Computed values

Q: What does r2SCAN+rVV10 give for lead tin telluride (Pb3SnTe4) in R3m, No. 160?
A: The net magnetic moment μ is 0.00 Bohr magnetons per atom.

Task: estimate the DFT-r2SCAN result for the Nd-Ni-Cd compound Nd2Ni2Cd in P4/mbm, No. 127 (remark: 4f moments left out).
Answer: net magnetic moment μ 0.00 Bohr magnetons per atom

Task: estimate the HSE06+D3 result for SrSHI in P6_3mc, No. 186.
Answer: net magnetic moment μ 0.00 Bohr magnetons per atom

Task: estimate the DFT-r2SCAN result for bismuth manganese scandium oxide (Bi2MnScO6) in C2/c, No. 15.
Answer: net magnetic moment μ 0.00 Bohr magnetons per atom

Q: What does DFT-HSE06 give for SbSiTe3 in R-3, No. 148?
A: The net magnetic moment μ is 0.00 Bohr magnetons per atom.

Q: What does DFT-PBEsol give for SrAlO4B in Ccc2, No. 37?
A: The net magnetic moment μ is 0.00 Bohr magnetons per atom.

Task: estimate the DFT-r2SCAN result for Zr8C4O3 in C2/m, No. 12.
Answer: net magnetic moment μ 0.00 Bohr magnetons per atom

Task: estimate the r2SCAN+rVV10 result for the V-Zn compound VZn2 in I4/mmm, No. 139.
Answer: net magnetic moment μ 0.00 Bohr magnetons per atom

Q: What does DFT-r2SCAN give for sodium iridium phosphide (NaIrP) in P4/nmm, No. 129?
A: The net magnetic moment μ is 0.00 Bohr magnetons per atom.

Q: What does DFT-r2SCAN give for zirconium tungsten nitride (ZrW3N4) in Pm-3m, No. 221?
A: The net magnetic moment μ is 0.00 Bohr magnetons per atom.

Q: What does rev-vdW-DF2 give for AuSCl in P21/c?
A: The net magnetic moment μ is 0.00 Bohr magnetons per atom.

Q: What does DFT-r2SCAN give for Ti3Pt in Pm-3n (remark: the magnetic order is undecided)?
A: The net magnetic moment μ is 0.12 Bohr magnetons per atom.